First-principles data

Q: What does transition-state theory on PBEsol give for a lone Cu adatom on an Co-doped Cu(100) surface (1/4 of top-layer sites substituted) (remark: not checked against measurements; the added element's arrangement is assumed; the prefactor is assumed, and may be tenfold off)?
A: The rate per path of the adatom exchange mechanism with a surface-layer atom at 25 °C is 0.065 s⁻¹, the rate per path of the adatom exchange mechanism with a surface-layer atom at 100 °C is 38 s⁻¹, the rate per path of the adatom exchange mechanism with a surface-layer atom at 250 °C is 54000 s⁻¹ and the rate per path of the adatom exchange mechanism with a surface-layer atom at 400 °C is 3e+06 s⁻¹.